Calculations on TlSbO3 in P6322 with r2SCAN+rVV10 yield a G of 26 GPa and an E of 64 GPa. Calculations on NiGaSi in Pnma with DFT (r2SCAN) yield a G of 81 GPa and an E of 204 GPa. With r2SCAN+rVV10, we obtain for Sr2HfTe4 in Pbam a G of 20 GPa and an E of 50 GPa. Calculations on KInF3 in P21/c with r2SCAN+rVV10 yield a G of 11 GPa and an E of 31 GPa. With DFT (r2SCAN), we obtain for CrPt4Ga2 in Pnma a G of 59 GPa and an E of 162 GPa. Calculations on Ti2Al4C5 in R-3m with DFT (r2SCAN) yield a G of 132 GPa and an E of 324 GPa. With DFT (r2SCAN), we obtain for RhGaAl in F-43m a G of 30 GPa and an E of 83.8 GPa. With DFT (r2SCAN), we obtain for NaBa8Sr6Gd(O2)16 in P1 a G of 33 GPa and an E of 87 GPa. Calculations on Cu2ReBr6 in P-3 with r2SCAN+rVV10 yield a G of 9 GPa and an E of 23 GPa. With DFT (r2SCAN), we obtain for NaWN2 in P63/mmc a G of 96 GPa and an E of 245 GPa. With r2SCAN+rVV10, we obtain for MgV2O4(OH)4 in C2 a G of 22 GPa and an E of 58 GPa. Calculations on AlZr2SiTe2 in P-4m2 with DFT (r2SCAN) yield a G of 31 GPa and an E of 73 GPa. Calculations on ThAl2 in I41/amd with DFT (r2SCAN) yield a G of 63 GPa and an E of 154 GPa. Calculations on BeSnAs2 in Pna21 with r2SCAN+rVV10 yield a G of 46 GPa and an E of 114 GPa. With DFT (r2SCAN), we obtain for Ac2CuO4 in Pbcm a G of 60 GPa and an E of 155 GPa. With r2SCAN+rVV10, we obtain for Ba2Sr2ZrW3O6N6 in Amm2 a G of 85 GPa and an E of 214 GPa. Calculations on Mo3O2S4 in Cm with DFT (r2SCAN) yield a G of 28 GPa and an E of 69 GPa. Calculations on CaY5RuIr3Ge2Si4 in Cm with DFT (r2SCAN) yield a G of 73 GPa and an E of 179 GPa. With DFT (r2SCAN), we obtain for SnB2O5 in P21/c a G of 99 GPa and an E of 256 GPa. With r2SCAN+D4, we obtain for WSeS in P-3m1 a G of 38 GPa and an E of 93 GPa. Calculations on beta-InGaO3 with DFT (r2SCAN) yield a G of 61 GPa and an E of 163 GPa. With r2SCAN+rVV10, we obtain for Be2SnSiAs4 in P2221 a G of 53 GPa and an E of 130 GPa. With DFT (r2SCAN), we obtain for YRhO3 in Cmcm a G of 98 GPa and an E of 256 GPa. Calculations on Li2HgSiSe4 in P21 with r2SCAN+rVV10 yield a G of 14 GPa and an E of 38 GPa. With DFT (r2SCAN), we obtain for Sc3Os2Si3 in Cmcm a G of 86 GPa and an E of 215 GPa. Calculations on Pd2GeIrTe2 in Pnma with DFT (r2SCAN) yield a G of 40 GPa and an E of 108 GPa. Calculations on Y6Ge4SiTe in Pmmn with DFT (r2SCAN) yield a G of 48 GPa and an E of 118 GPa. Calculations on FeNi2Rh in P4/mmm with DFT (r2SCAN) yield a G of 103 GPa and an E of 267 GPa. With DFT (r2SCAN), we obtain for Nd2Te3O12 in P-3m1 a G of 60 GPa and an E of 153 GPa. Calculations on Ag3ZnO4 in R-3m with r2SCAN+rVV10 yield a G of 14 GPa and an E of 39 GPa. With r2SCAN+rVV10, we obtain for Nb2GeC MAX phase in P63/mmc a G of 110 GPa and an E of 282 GPa. Calculations on AgMg2GaSe4 in Pmn21 with r2SCAN+rVV10 yield a G of 17 GPa and an E of 45 GPa.